Computed values

HSE06//r2SCAN+rVV10 gives the removal of one surface atom as GaCl3(g) on clean GaN(10-10) surface after uptake of 6.1 Cl atoms/nm² (0.99 nm² cell) (remark: not checked against measurements; a rebuilt layer, which a real surface needn't reach; an upper bound) a ΔE_removal at the most favorable site found, with any ligands drawn from the surface of 2.50 eV. hybrid DFT (HSE06) predicts that a substitutional nickel impurity at the boron site in c-boron nitride (charge -1, spin 1, about Cs symmetry, nucleus: Ni with 4 N at 1.81 to 1.82 Å, part of the defect and with the most spin) (remark: not checked against measurements) has a ⁶¹Ni quadrupole coupling constant of -61.5 MHz and an EFG asymmetry parameter η of 0.33. HSE06 ΔSCF predicts that an Al atom (bonded to 1 F at 1.71 Å and 4 O at 1.82 to 2.05 Å; bonded to the added F; 2.2 Å into the amorphous Al2O3 from the interface) at an As dangling bond (backed by one As, one Ga and one In) with added F (charge -1; spin moment 1 μB; 0.2 Å into the In0.5Ga0.5As from the interface) in a stack of Al2O3 film on the As-terminated In0.5Ga0.5As(001) substrate (remark: atoms' shifts narrowly missed their lab check; one small model of the interface; the alloy is an ordered stand-in; the mean of any spin-split line; the passivant doesn't stay bonded at the defect; the defect has rebonded away from its first site; the frozen core made Al's shifts 12% off in test molecules) has an Al 2p XPS peak shift toward higher binding energy from the average position inside the amorphous Al2O3 before the defect is introduced of -0.87 eV. optB86b-vdW on r2SCAN geometries predicts that niobium diffusing by the vacancy mechanism in vanadium(III) nitride [P-6m2] (on V's site, paired with a vacancy of V) (remark: not checked against measurements) has a vacancy–solute binding energy, positive for attraction of 0.61 eV. DD-PBE0 on HSE06 geometries gives a substitutional carbon impurity at the oxygen site complexed with a substitutional sulfur impurity at the oxygen site in alpha-quartz silicon(IV) oxide [P3221] (charge +1, spin 1/2, about C1 symmetry, nucleus: O with 2 Si at 1.61 to 1.62 Å, 2.69 Å from the atom with the most spin) an isotropic ¹⁷O hyperfine constant A_iso of -6.67 MHz, a ¹⁷O dipolar hyperfine coupling T (A∥ = a_iso + 2T) of -4.28 MHz, an eQV_zz/h at the ¹⁷O nucleus of -5.14 MHz and a spin density integrated over the atom's Voronoi cell of 0.023 electrons. r2SCAN+rVV10 gives a neutral Sb atom on N's site in clean AlN(000-1)-2×2 with Al adatoms (1.00 nm² cell) a fifth-layer mean Sb–host bond length of 2.56 angstrom. DD-r2SCAN predicts that an interstitial iron atom in monoclinic hafnium dioxide (net spin 3 μB at charge +1 and 2 μB at charge 0) has an ε(+/0) − Ev of 5.28 eV and an Ec − ε(+/0) of 1.30 eV. r2SCAN-D4/SMD//B3LYP-D4 gives Ta–O bond cleavage in TaO(OH)2-OTaO(OH)2 (a cluster model of Ta2O5) by F⁻ in aqueous solution (4 further explicit waters, etchant at 1 mol/L, a path on which the metal first binds the new group) (remark: this method missed its lab check; includes the metal's uptake of water; the metal may hold too few waters; forms with a further bridge, which can be much lower, were left out) a G(reactant complex) − G(separated reactants) at 25 °C of -93.3 kJ mol⁻¹, an activation free energy from the separated reactants to the first transition state (Ta–F bond formation) at 25 °C of -70.5 kJ mol⁻¹, a relative free energy ΔG of IM1 at 25 °C (bond still intact, new ligand other than water at the metal centre, separated reactants taken as zero) of -126.6 kJ mol⁻¹, a ΔG(separated reactants → TS2) at 25 °C with 2 H transfers in TS2 of -83.4 kJ mol⁻¹, a ΔG of the second intermediate vs. separated reactants (bond intact, new ligand other than H2O on the metal, 25 °C) of -112.8 kJ mol⁻¹ and a ΔG‡ for Ta-O bond cleavage via TS3 measured from the separated reactants at 25 °C of -71.2 kJ mol⁻¹. r2SCAN molecular dynamics gives the recoil ejection of Cl from the surface of initially clean Cu(110) with 8.4 Cl atoms added per nm² (kick along the outward normal to the Cl atom, which has 3 Cl-Cu bonds to the surface and lies 0.41 Å below the highest atom, 0.72 nm² cell at 0 K, one trajectory after a recoil of 3.584 eV) a vertical rise Δz of Cl at 13.51 fs of 0.58 angstrom, a vertical rise Δz of Cl at 25.26 fs of 1.02 angstrom, a vertical rise Δz of Cl at 42.09 fs of 1.55 angstrom, a vertical rise Δz of Cl at 63.18 fs of 2.08 angstrom and a vertical rise Δz of Cl at 84.67 fs of 2.51 angstrom. r2SCAN+rVV10 gives a shorted capacitor of wurtzite Al0.67Sc0.33N (0001) on Pt(111) and under W(110) (8 cation planes thick, ordered alloy with zigzag chains of the rarer cation, fcc Pt and bcc W strained to fit the film, abrupt single-domain model, polarized away from the top interface) (remark: not checked against measurements; an electrode reconstructed) an electric field in the film perpendicular to the interfaces (positive in the polarisation direction) of 6.9 MV/cm. r2SCAN+rVV10 predicts that the ligand transfer F* + SiCl2(CH3)2 → Cl* + SiFCl(CH3)2, which hands Cl to a top Ga atom (originally bonded to 5 F) on amorphous GaF3 (1.39 nm² cell) (remark: one site of one small amorphous model) has a new chlorine–gallium bond length in the product of 2.08 angstrom. ωB97X-D3(BJ) predicts that gaseous P(NEtMe)2(OH) (name: bis(ethylmethylamino)(hydroxy)phosphine) has a net atomic charge of phosphorus in the Hirshfeld scheme of 0.23 e, a least positive Hirshfeld charge on one ethylmethylamido ligand of -0.08 e, a most positive Hirshfeld charge on one ethylmethylamido ligand of -0.06 e and a total Hirshfeld charge on the hydroxido ligand of -0.09 e. RPBE//rev-vdW-DF2 predicts that the reaction Si2H6* → 2 SiH3* on Ru/Si-terminated CsCl-type RuSi(110) precovered with 7.2 Cl per nm² (0.97 nm² cell) (remark: the surface itself rearranges; the layer rearranges into a higher form than its reference, and a lower one may exist; any barrier to entering the layer is left out) has a saddle-point energy with respect to the gaseous reactant of 0.54 eV. r2SCAN ΔSCF predicts that a Zn atom (neighbours O at 1.93, 1.96 and 2.03 Å; H at 1.60 Å; nearest metal Zn at 2.91 Å; 1.6 Å from the defect) at an O vacancy holding two H (charge 0; as two H on metals; the missing O was bonded to 4 Zn; nearest metals Zn at 1.6 Å, Zn at 1.8 Å, Zn at 2.3 Å, Zn at 2.6 Å and Zn at 3.4 Å) in a-GaZnO (Ga:Zn = 1:2) (remark: not checked against measurements; a learned potential made the glass) has a ΔEB(Zn 2p) with respect to the pristine-film Zn average of 0.17 eV. optB88-vdW//rev-vdW-DF2 predicts that Ir(Me-amd)(CO)2 adsorbed on Ir(111) precovered with 23.6 B per nm² (1.61 nm² cell, Me-amd: N,N'-dimethylacetamidinate) (remark: the same calculation in rev-vdW-DF2 missed its lab check on clean surfaces; the surface itself rearranges; the layer rearranges into a higher form than its reference, and a lower one may exist; the search may have missed a lower arrangement of the layer) has an adsorption energy E_ads (negative = bound) of -3.14 eV and a shift in adsorption energy vs. the clean surface (positive if weaker) of 0.21 eV. rev-vdW-DF2 gives the band of the Si-H stretch of SiH bonded to three Si (one mode per cell) beside the reacting site before the step Si2H6(g) → SiH3* + SiH3* (at two bonded surface atoms (bare Si and bare Ge)) on otherwise H-terminated Si(110) (1.3 nm² cell) a mean length of the bonds involved in the stretch of 1.509 angstrom. HISS predicts that substitutional N on an O site near the amorphous HfO2/amorphous In3GaZn2O8 interface (0.5 Å into the amorphous HfO2 from interface 1, at a site bonded to 2 Hf + 1 In + 1 Zn, Fermi level at the VBM of amorphous In3GaZn2O8, against N2 molecules and O2 molecules) (remark: one site in one model; includes a wider rearrangement of the stack; not checked against measurements) has an E_form(q = +1) of 3.14 eV. hybrid DFT (HSE06) predicts that a substitutional carbon impurity at the oxygen site complexed with a substitutional yttrium impurity at the zirconium site in monoclinic zirconium oxide (charge +2, spin 1/2, on the O site with 3 Zr at a mean 2.09 Å, about C1 symmetry, nucleus: Zr with 6 O at 2.04 to 2.32 Å and 1 C at 2.54 Å, 2.54 Å from the atom with the most spin) (remark: the isotropic part is numerically unsure by about 3 MHz; the isotropic part lacks core polarization) has a ⁹¹Zr isotropic hyperfine coupling constant of -42.2 MHz. r2SCAN ΔSCF on HSE06 geometries predicts that a Zr atom (bonded to 6 O at 2.03 to 2.63 Å; 4.4 Å from the defect's centre; 6.0 Å into the amorphous Hf0.5Zr0.5O2 from the interface) at interstitial H (charge +1; 4.6 Å into the amorphous Hf0.5Zr0.5O2 from the interface) in a stack of Hf0.5Zr0.5O2 on SiO2 (both amorphous) (remark: atoms' shifts narrowly missed their lab check; one small model of the interface) has a Zr 3d XPS peak shift toward higher binding energy from the average position inside the amorphous Hf0.5Zr0.5O2 before the defect is introduced of 0.43 eV. r2SCAN+rVV10 gives an SnS-type monolayer of PbSnSeTe (Sn and Se above, Pb and Te below) (relaxed from a polar start) (remark: not checked against measurements; another form is lower than the polar one) a Z_eff per metal atom over its polar displacement of 4.7 e. r2SCAN-D4/SMD//B3LYP-D4 gives the aqueous cleavage of the Ge-O bond of Ge(GeH3)3-OH (a cluster model of germanium) by water (3 further explicit waters, in pure water, associative path) (remark: this method missed its lab check) a largest free energy barrier at 25 °C measured from the reactants or any preceding minimum of 99.6 kJ mol⁻¹ and a log₁₀(k_TST/s⁻¹) per bond (pure H₂O, 25 °C) of -4.7. B2GP-PLYP-D3(BJ)//ωB97X-D3(BJ) gives the gas-phase dissociation Ru(CO)2(tBu-dad) → Ru(CO)2 + tBu-dad (tBu-dad: 1,4-di-tert-butyl-1,4-diazabutadiene) (remark: not checked against measurements; a ground state's spin is unsure) a bond dissociation energy D_0 of 2.76 eV. PBEsol on HSE06 geometries predicts that a substitutional bismuth impurity at the silicon site in beta-trisilicon tetranitride (charge 0, spin 1/2, about Cs symmetry, nucleus: Bi with 4 N at 2.09 to 2.11 Å, part of the defect, 2.11 Å from the atom with the most spin) (remark: this charge is never the stable one) has a spin density integrated over the atom's Voronoi cell of 0.208 electrons. TASK predicts that interstitial O near SiO2 on Si-strained Si0.5Ge0.5(001) (0.8 Å into the Si0.5Ge0.5 from interface 2, bonded to 2 Si at charge 0, bonded to 2 Si at charge -2) (remark: one site in one model; shallow levels aren't counted; the defect moves or rebonds away from this site) has a stable charge from the valence band maximum to the conduction band minimum of Si0.5Ge0.5 of 0.00 e. DFT (r2SCAN) predicts that the Si adatom on Pd-terminated Fe2P-type Pd2Si(11-20) (ideal cut, lowest-energy termination) (remark: not checked against measurements; the vibrations may not be converged with the k-points; a lower path may exist; no saddle was resolved above the path's highest minimum; the saddle point is unconfirmed; this ideal face wouldn't be stable in equilibrium; the crystal distorts easily, so it may depend on the cell; may be far off, as the crystal is nearly unstable) has a hop-rate prefactor across [001] (Vineyard, harmonic approximation) of 3.0 THz. PBEsol ΔSCF on HSE06 geometries predicts that an O atom (bonded to 3 Al at 1.79 to 1.94 Å; 4.3 Å from the defect's centre; 4.4 Å into the amorphous Al2O3 from the other interface) at an O vacancy (charge +2; 3.3 Å into the amorphous Al2O3 from the interface) in a stack of amorphous Al2O3 on amorphous In3GaZn2O8 (remark: atoms' shifts narrowly missed their lab check; one small model of the interface; includes a wider rearrangement of the stack) has an O 1s XPS peak shift toward higher binding energy from the average position inside the amorphous Al2O3 before the defect is introduced of 0.91 eV, an initial-state O 1s CLS vs. the mean line of the defect-free a-Al2O3 interior of 1.12 eV and a final-state contribution to the O 1s core-level shift relative to the mean line inside defect-free amorphous Al2O3 of -0.21 eV. harmonic transition-state theory on rev-vdW-DF2 gives the reaction Si3H8* + F* → SiH3SiH2SiH2* + HF* on the Si/Ti-terminated Ti5Si3(0001) surface (remark: this method missed its lab check on barriers; the program warned about an electronic state; an adsorbate has partly split; a much lower path may exist; only an estimate, as no saddle converged) a log10 of the reverse rate coefficient in s⁻¹ per surface site at 300 °C, for unit coverages of the reacting species of 6.3. DFT (r2SCAN) predicts that N diffusing along the (11-22)[1-100] STGB of hcp Ru (remark: this method missed its lab check) has an Ea along [1-100], with any defect formation energy included of 1.07 eV, an Ea along [11-2-3], with any defect formation energy included of 0.92 eV, a minimum activation energy over directions, referenced to bulk diffusion of -0.09 eV and an activation energy of the triple product sδD_gb minus that of bulk diffusion (easiest direction) of -0.75 eV. r2SCAN on r2SCAN+rVV10 geometries gives one Ar atom in amorphous MgAl2O4 (remark: not checked against measurements; a learned potential made the glass) a solution energy at the most stable site (relative to the free gas, negative if bound, median of 5 cells) of 1.68 eV. HSE06 ΔSCF on r2SCAN+rVV10 geometries gives an F atom (bonded to Cl; accepting an H bond from O) of intact adsorbed ClF3 on hydroxylated w-ZnO(0001) with a bridging OH coverage of 5.6 nm⁻² (coverage 0.92 per nm²) (remark: its lab check passed, but had no case like this; the slab has an unscreened polarization field; partly dissociated, with a bond stretched by over 18%; the slab's own field lowers the top's lines by roughly 0.2 eV against the substrate's; at best metastable, as a reacted form is lower; a bond of the surface opens; less sure, as electrons probably drifted into a level that the hole pulls down) a binding energy Eb of the fluorine 1s level with respect to the vacuum level of the surface without adsorbates (calibrated to one measured line) of 686.45 eV. G0W0@ωB97X-D3(BJ)//ωB97X-D3(BJ) gives gaseous TiCl3(OtBu) (name: (tert-butoxo)trichlorotitanium) (remark: not checked against measurements) a negative of the energy of occupied level 19 relative to vacuum, counted from the highest, degenerate levels grouped of 31.1 eV. harmonic transition-state theory on rev-vdW-DF2 predicts that the reaction Mo(cyclo[CCHCHCHCH])* → Mo* + cyclo[CCHCHCHCH]* on Mo/Si-terminated tetragonal MoSi2(110) (remark: this method missed its lab check on barriers; DFT didn't follow the whole path) has a log10 of the rate constant of the forward reaction in s⁻¹ at 200 °C of -7.9, a log10 of the rate constant of the forward reaction in s⁻¹ at 300 °C of -4.4, a log10 of the rate constant of the forward reaction in s⁻¹ at 400 °C of -1.9 and a log10 of the reverse rate coefficient in s⁻¹ per surface site at 300 °C, for unit coverages of the reacting species of 8.0.